crystal, symmetry, method, result, measured
Ca(PF6)2, P-4m2, r2SCAN+rVV10, density ρ 2.88 g cm⁻³; signed distance to the hull of all other phases (positive above) 21 meV/atom; cohesive energy Ec 4.45 eV per atom, -
A-La2O3, -, r2SCAN+rVV10, density ρ 6.66 g cm⁻³; signed distance to the hull of all other phases (positive above) -453 meV/atom; cohesive energy Ec 7.14 eV per atom, "density 6.51 g/cm³ (hexagonal, X-ray), cohesive energy 6.98 eV per atom (atomization enthalpy at 298 K, from measured heats, thermochemical cycle)"
orthorhombic As4Pd4Y3, Immm, DFT-r2SCAN, density ρ 7.97 g cm⁻³; signed distance to the hull of all other phases (positive above) 34 meV/atom; cohesive energy Ec 4.78 eV per atom; density of states at the Fermi level 0.28 per eV per atom, -
orthorhombic H4Rb2Zn, Pnma, DFT-r2SCAN, density ρ 3.10 g cm⁻³; signed distance to the hull of all other phases (positive above) -45 meV/atom; cohesive energy Ec 2.08 eV per atom, -
trigonal As2CoO6, P-31m, r2SCAN+U, density ρ 5.66 g cm⁻³; signed distance to the hull of all other phases (positive above) -58 meV/atom, -
monoclinic Ga6O14Sr5, P21/c, DFT-r2SCAN, density ρ 4.93 g cm⁻³; signed distance to the hull of all other phases (positive above) 4 meV/atom; cohesive energy Ec 5.19 eV per atom, -
K2Na2ZnP2, R-3m, DFT-r2SCAN, density ρ 2.02 g cm⁻³; signed distance to the hull of all other phases (positive above) 47 meV/atom; cohesive energy Ec 2.21 eV per atom, -
triclinic F7InLi4, P-1, DFT-r2SCAN, density ρ 3.23 g cm⁻³; signed distance to the hull of all other phases (positive above) 98 meV/atom; cohesive energy Ec 4.20 eV per atom, -
monoclinic NbSbTe, C2/m, r2SCAN+rVV10, density ρ 7.94 g cm⁻³; signed distance to the hull of all other phases (positive above) 130 meV/atom; cohesive energy Ec 4.35 eV per atom; density of states at the Fermi level 0.68 per eV per atom, -
monoclinic BNa3S3, C2/c, DFT-r2SCAN, density ρ 2.04 g cm⁻³; signed distance to the hull of all other phases (positive above) -64 meV/atom; cohesive energy Ec 3.74 eV per atom, -
HfTi2N, Cmmm, DFT-r2SCAN, density ρ 8.07 g cm⁻³; signed distance to the hull of all other phases (positive above) -24 meV/atom; cohesive energy Ec 6.25 eV per atom; density of states at the Fermi level 0.39 per eV per atom, -
tetragonal Ba2MnO4, I4/mmm, r2SCAN+U, density ρ 6.38 g cm⁻³; signed distance to the hull of all other phases (positive above) 27 meV/atom, -